Al4Co3 (#139) by SevenNet-l3i5 (machine-learned potential) → E_form -0.46 eV atom⁻¹
IrMo (#62), -2% [001] uniaxial strain by PET-OMAD-S (machine-learned potential) → strain-induced change in total energy 6.972 meV/atom, uniaxial tensile stress (negative in compression) -8.345 GPa
CaMgSb (I4/mmm), -3% uniaxial strain along [001] by r²SCAN → mean lateral strain ε_lat 0.449 %
LaO6V2 (#12) by vdW-DF → maximum site-projected spin moment 0.499 Bohr magnetons
rock-salt InP (#225) by GGA-PBEsol → elastic constant C44 27.78 GPa, ν (Hill average) 0.301, aggregate compressional wave velocity V_P 4.820 km/s, transverse acoustic velocity v_T in polycrystalline form 2.572 km/s, Debye temperature (elastic) 313.7 K [measured: InP (F-43m): longitudinal speed of sound = 5.16 km/s, transverse speed of sound = 3.1 km/s; InP (zincblende, F-43m): Poisson's ratio = 0.37 (single crystal, 300 K, stress and strain within (111) plane, derived from measured elastic constants, ultrasound velocity), Debye temperature = 321 K (0 K)]
Sn2Te (C2/m) by PET-OMat-S (machine-learned potential) → volume per atom 33.0 A^3/atom
HfN6Sc5 (#12), -1.5% [100] uniaxial strain by SCAN → density of states within about 0.4 eV of the Fermi energy 0.121 states/eV per atom
Cu2GeO4Sr (#154) by r²SCAN → E_form -1.69 eV atom⁻¹